When the (11-20) surface of trigonal In2BPSb2 [No. 156] (6.3 Å thick film) is calculated with PBE+D3(BJ) (remark: doubtful: it includes the strain energy of another functional's geometry), the surface energy σ is 0.47 J m⁻².